Simulation summary

bare Si(100), with buckled dimers (p(2×2)), P atom (bonded to 3 Cl, and to Si of the surface) of intact adsorbed PCl3, coverage 0.85 per nm² by r2SCAN on r2SCAN+rVV10 geometries (remark: at best metastable, as a reacted form is lower; less sure, as electrons probably drifted into a level that the hole pulls down) -> final-state Bader charge of P, including the core-hole charge 0.49 e, adsorbate Bader electron gain in the core-hole state (overstates charge transfer) 0.70
polar orthorhombic (Pca21) ZrO2, (001) film at +3% biaxial strain, uniform polarization reversal with the polar and spacer layers swapping roles by r2SCAN+rVV10 (remark: not checked against measurements) -> P$_{sp}$ (half the switching charge along c) 40.2 μC/cm²
[Ru(OH)$_3$(H$_2$O)$_3$]⁺(aq)/[Ru(OH)$_3$(H$_2$O)$_3$](aq) half-cell by PBE0-D3(BJ)/SMD//B3LYP-D4 with 12 explicit outer waters (remark: the method's mean absolute error on like measurements is 0.19 V) -> standard reduction potential vs. SHE 0.45 V
adsorbate-free W(110), C atom (in C10H10Hf; bonded to H, 2 C and Hf; one of 7 alike) of reacted HfCp2Me2 (split into C10H10Hf (on W) and 2 × CH3 (on W)), surface coverage 0.88 nm⁻² by PBEsol ΔSCF on r2SCAN+rVV10 geometries (remark: its lab check passed, but had no case like this; other products may be lower) -> carbon 1s electron binding energy below the Fermi level after calibration against a single experimental peak 284.71 eV
OH-terminated amorphous SiO$_2$ (4.1 OH nm⁻²), Hf atom (in Br2Hf; bonded to 2 Br, and to 2 O of the surface) of the adsorbed product of the step O-H* + O-HfBr3* → (O)2HfBr2* + HBr (earlier: HfBr4 binds at O-H and loses Br as HBr), surface coverage 0.69 nm⁻² by HSE06 ΔSCF on r2SCAN+rVV10 geometries (remark: not checked against measurements; one small patch, and a learned potential made the glass; the surface is metastable, as it has a lower form; the product may have lower forms; less sure for a transition metal in a compound) -> Hf 4f7/2 chemical shift referenced to the hafnium atom bonded to 4 Br in the free HfBr$_4$ molecule -0.69 eV
V_O defect in the interface region of a-SiO$_2$ on a-InGaZnO$_4$, interface 2, depth 1.5 Å into a-SiO$_2$, first shell of 2 Si, Fermi energy at the a-InGaZnO$_4$ VBM, molecular O$_2$ as reference by DFT-HSE06 (remark: one site in one model; not converged with the cell's size; not checked against measurements) -> formation energy of the defect with charge q = +1 1.80 eV
isolated neutral Se–Mo atom pair, screened-to-unscreened ratio of the internuclear potential, for the lowest state found by scalar-relativistic r2SCAN (remark: not checked against measurements) -> screening function Φ(R = 2.2 Å) -0.000340
monoclinic HfO$_2$ (P2$_1$/c, #14), Fe at an interstitial site, charge state +3, 3 unpaired electrons, free-carrier scattering neglected, defect concentration 1 × 10²⁰ cm⁻³, directionally averaged by PBEsol (partly with r2SCAN force constants) + T-matrix and Boltzmann transport (remark: the same calculation in r2SCAN missed its lab check on dopants that give free carriers; the defect's scattering is probably a little low; leaves out scattering by the defect's spin or reorientation; the host's anharmonic force constants fit less well than usual) -> κ$_{ph}$ at room temperature for a 20 nm phonon-boundary scattering length 4.42 W/m·K, κ$_{ph}$ at room temperature for a 100 nm phonon-boundary scattering length 6.57 W/m·K, κ$_{ph}$ at room temperature for a 1000 nm phonon-boundary scattering length 9.07 W/m·K
gas-phase dissociative electron attachment e⁻ + pyridine → C5H4N⁻ (SMILES [c]1ccncc1) + H by r2SCAN-D4//ωB97X-D3(BJ) (remark: not checked against measurements) -> 0 K thermochemical threshold energy 3.31 eV
amorphous InGaO_x (In/Ga = 3/1), 108 O atoms, quenched sample no. 2, free of defects by r2SCAN with semicore states (remark: such values missed their lab check; a learned potential made the glass) -> all-site mean magnitude of C_Q (e²qQ/h) for ¹⁷O 3.67 MHz, mean absolute ¹⁷O C_Q of the 53 OM3 sites (M = metal) 4.76 MHz, mean absolute ¹⁷O C_Q of the 55 OM4 sites (M = metal) 2.63 MHz
amorphous AlOF model, reaction Al* + 3 F* + 2 H(Me2amd)(g) → Al vacancy + AlF(Me2amd)2(g) + 2 HF(g) (Me2amd = N,N'-dimethylacetamidinate) at a top Al atom (originally bonded to 4 F and 2 O), restructured surface, 1.39 nm² supercell by rev-vdW-DF2//r2SCAN+rVV10 (remark: r2SCAN+rVV10 missed its lab check on which materials etch; one site of one small amorphous model) -> ΔE$_{rxn}$ per atom removed (overall reaction) 4.92 eV
the gas-phase dissociative ionization e⁻ + IrBr4 → IrBr3 + Br⁺ + 2 e⁻ by r2SCAN-D4//ωB97X-D3(BJ) (remark: not checked against measurements; a ground state's spin is unsure) -> 0 K thermochemical threshold energy 13.90 eV
TiCl$_4$ on an initially clean (110) surface of RuO$_2$, molecular adsorption, coverage 0.85 nm⁻² by r2SCAN+rVV10 (remark: the slab's magnetism is unchecked; the slab's magnetism is probably much exaggerated; at best metastable, as a reacted form is lower in r2SCAN+rVV10) -> shortest bond from adsorbate Cl to surface Ru 2.54 Å, largest Ti-Cl bond length change upon adsorption 0.061 Å
zincblende SiGe, C diffusing interstitially, an ordered alloy, path: the lowest for long-range travel, charge 0 by DFT-HSE06 (remark: not checked against measurements) -> migration energy 0.93 eV, pressure derivative of the migration barrier, dE_m/dP -3.5 Å³, lowest slope of migration energy vs. tensile biaxial strain in the (001) plane among hop orientations -91 meV/%, dE_m/dε for in-plane biaxial strain, (001) plane (ε > 0 in tension, max. over orientations) 122 meV/%, smallest signed change in migration barrier per unit tensile strain over all orientations, uniaxial stress along [110] -60 meV/%, upper limit over orientations of the slope of hopping barrier versus tensile strain, uniaxial loading along [110] 105 meV/%
orthorhombic CoMo$_2$B$_2$ (Immm, #71), monocrystalline, zero surface specularity, mean over crystallographic orientations by r2SCAN + a Boltzmann size-effect model (remark: not checked against measurements; its bulk resistivity comes from a calculation that missed its lab check) -> ρ$_{film}$ (5 nm, 295 K) 31.8 μΩ cm, ρ$_{film}$ (10 nm, 295 K) 26.3 μΩ cm, ρ$_{film}$ (20 nm, 295 K) 23.5 μΩ cm, ρ$_{film}$ (50 nm, 295 K) 22.0 μΩ cm
uncoated TiN(100) substrate, ordered monolayer of the phosphonic acid C18H39O3P (R-PO(OH)2 → RPO3* + H2, R = octadecyl), 4.48 molecules/nm², 2 per cell by BEEF-vdW on rev-vdW-DF2 geometries (remark: not checked against measurements; includes a rearrangement of the surface) -> reaction energy per molecule relative to the uncoated surface and gas-phase molecules (negative = favorable) -3.43 eV
amorphous In-Ga-Zn oxide (In:Ga:Zn = 3:1:1), In atom (bonded to 6 O; 4.00 Å from the defect) at an O vacancy holding two H (charge 0; as two H on metals; the missing O was bonded to 2 In and 2 Zn; nearest metals Zn at 1.9 Å, In at 2.2 Å, Zn at 2.5 Å, In at 2.5 Å and Zn at 3.0 Å) by DFT-r2SCAN (remark: such values missed their lab check, which had only other elements; a learned potential made the glass) -> ¹¹⁵In quadrupolar coupling constant C_Q 144 MHz, EFG asymmetry parameter η 0.89
amorphous Ta2O5 with 4.7 OH per nm², H2 adsorbed on a full inhibitor layer of acetylacetone (enol) (bound by Hacac + OH* → C5H7O2* + H2O; 3.1 per nm²), 1.27 nm² cell by optB88-vdW//r2SCAN+rVV10 (remark: r2SCAN+rVV10 missed its lab check on layers' densities and losses; one patch of a glass that a learned potential made; the slab has a lower form) -> molecular adsorption energy, E(surface + molecule) − E(surface) − E(molecule) -0.13 eV
the reaction AlH(CH2CHCH2)* → AlH* + CH2CHCH2* on Al/Ni-terminated NiAl(110) by RPBE//rev-vdW-DF2 -> activation energy from the adsorbed reactant 1.10 eV
low-density a-InGaZnO$_4$ (ρ = 5.24 g/cm³), Zn atom (bonded to 4 O; 2.70 Å from the defect) at interstitial H (charge -1; as a hydroxyl; nearest metals Zn at 2.7 Å, In at 2.8 Å, Ga at 2.8 Å, In at 3.0 Å and Zn at 3.1 Å) by LAK on r2SCAN geometries (remark: such values missed their lab check; a learned potential made the glass; metals trap two of the electrons, and in HSE06 such forms are almost never as stable as charge +1; includes a lasting rearrangement of the glass) -> ⁶⁷Zn quadrupolar coupling constant C_Q 27.4 MHz
(111)-oriented rock-salt SrO/BaO superlattice, R-3m symmetry, alternating blocks of 1 and 1 cation planes, mechanically free by DD-PBE0 on r2SCAN+rVV10 geometries (remark: not checked against measurements) -> calculated bandgap 4.67 eV
the gas-phase protolysis AlCl3 + CH3CH(CH3)OH → Al(CH3CH(CH3)O)Cl2 + HCl by collision-limit rate theory on ωB97M-V//ωB97X-D3(BJ) (remark: this method missed its lab check on rates; no saddle was found, and the real rate may be far lower; the pair may be trapped as a complex) -> log10 of an upper limit on the reaction probability per collision at 100 °C in the high-pressure limit -2.9, log10 of an upper limit on the reaction probability per collision at 200 °C in the high-pressure limit -2.6, log10 of an upper limit on the reaction probability per collision at 300 °C in the high-pressure limit -2.5, log10 of an upper limit on the reaction probability per collision at 400 °C in the high-pressure limit -2.4
amorphous indium gallium zinc oxide with an atomic ratio of In:Ga:Zn = 1:1:2, Zn atom (neighbours O at 1.93, 2.02, 2.02 and 2.03 Å; nearest metal Zn at 2.93 Å; 3.92 Å from the defect) at interstitial H (charge +1; as a hydroxyl; nearest metals Zn at 2.3 Å, In at 2.5 Å, Zn at 2.6 Å, In at 2.7 Å and Zn at 3.2 Å) by DFT-r2SCAN (remark: such values missed their lab check; a learned potential made the glass) -> ⁶⁷Zn quadrupolar coupling constant C_Q 17.0 MHz, EFG asymmetry parameter η 0.60
w-GaN, (0001) film, biaxial in-plane strain of +1% by r2SCAN+rVV10 (remark: not checked against measurements) -> k$_t$^2 2.2 %
thermal ALD of TaSi$_2$ on Si-terminated TaSi$_2$(10-12) using Ta(CH$_3$)$_3$Cl$_2$, SiH$_4$ and H$_2$ in sequence, doses: 10 Pa for 2 s then 100 Pa for 10 s then 100 Pa for 10 s, with 5 s purges by a mean-field microkinetic model on optB88-vdW//rev-vdW-DF2 (worse than guessing on published processes) (remark: this model missed its lab check; the model has no sink for the precursor's carbon, so any that stays limits growth; saturation is unsure, as dense layers rebuild the surface) -> lower limit of the ALD temperature window (scanned from 50 to 400 °C) 100 °C
amorphous indium gallium zinc oxide with an atomic ratio of In:Ga:Zn = 1:3:2, O atom (neighbours Ga at 1.81 Å (which has 4 O), Zn at 1.96 Å (4 O), In at 2.11 Å (5 O)), defect-free, melt-quenched sample 2, broadened by 1 eV, energy scale aligned to the experimental peak of ZnO by r2SCAN with half a core hole (remark: such values missed their lab check; a learned potential made the glass) -> E$_{onset}$ (O K-edge, σ = 0.25 Mb) 532.11 eV, O K-edge absorption centroid position in the 528–548 eV window 539.11 eV, 1st peak energy in O K-XANES (of 4 peaks) 535.8 eV, hν at the 2nd of 4 O K-edge absorption maxima 538.0 eV, O K-edge photoabsorption peak location (no. 3 of 4) 539.3 eV, O K-edge XAS peak position (4th of 4 peaks) 541.0 eV
polar orthorhombic (Pca21) HfO2 with Ce on 6.25% of the cation sites, clamped to the polar phase's (001) plane at -3% biaxial strain, in its own lowest orientation, one quasi-random Hf30Ce2O64 cell by r2SCAN+rVV10 (remark: not checked against measurements) -> calculated bandgap (counting any defect levels) 2.48 eV
bare MgO (100) substrate, surface Mg atom (bonded to 5 O; 2.2 Å below the adsorbate-free surface's top heavy atom) beside intact adsorbed Si2Cl6, surface coverage 0.71 nm⁻² by r2SCAN on r2SCAN+rVV10 geometries (remark: a bond of the surface opens) -> net Bader charge of the magnesium atom in the ground state 1.66 e, final-state Bader charge of Mg, including the core-hole charge 2.26 e
HCl-induced splitting of the Si–N bond in a water-solvated silicon nitride cluster (Si(NH$_2$)$_3$-NHSiH$_3$), 3 additional explicit water molecules, 1 M preassociated etchant, associative pathway by PBE0-D3(BJ)/SMD//B3LYP-D4 (remark: this method missed its lab check) -> free energy of the pre-reaction complex with respect to the isolated reactants at 25 °C -37.6 kJ/mol, first transition-state free energy referenced to the reactants at infinite separation (silicon–chlorine bond formation, 25 °C) 31.1 kJ/mol, free energy of the adduct intermediate relative to the isolated reactants at 25 °C 24.1 kJ/mol, relative free energy of TS2 at 25 °C (Si-N cleavage, separated reactants taken as zero) 32.8 kJ/mol, Gibbs energy ΔG of the post-reactive complex relative to the reactants at infinite separation (25 °C) -42.2 kJ/mol
amorphous Ti$_{37}$Al$_{27}$C$_{36}$ with one added Pt atom, largest-void insertion with ionic relaxation, mean of the per-site values by RPBE on r2SCAN geometries (remark: not checked against measurements; a learned potential made the glass) -> formation energy in the Pt-rich limit (bulk Pt reference) -1.39 eV
the gas-phase dissociative ionization e⁻ + phenol → OPh⁺ + H + 2 e⁻ by PBE0-D3(BJ)//ωB97X-D3(BJ) -> 0 K thermochemical threshold energy 12.26 eV
H-covered Si(001)-2×1, neutral Pb atom on Si's site, 2.36 nm² cell by RPBE//r2SCAN+rVV10 (remark: r2SCAN+rVV10 missed its lab check) -> segregation energy from the ninth atomic layer to the top atomic layer (negative if favourable) -0.24 eV, segregation energy from the ninth atomic layer to the second atomic layer (negative if favourable) -0.31 eV, segregation energy from the ninth atomic layer to the third atomic layer (between the dimer rows) (negative if favourable) -0.35 eV, segregation energy from the ninth atomic layer to the third atomic layer (under a dimer row) (negative if favourable) 0.05 eV, segregation energy from the ninth atomic layer to the fourth atomic layer (between the dimer rows) (negative if favourable) -0.28 eV, segregation energy from the ninth atomic layer to the fourth atomic layer (under a dimer row) (negative if favourable) 0.19 eV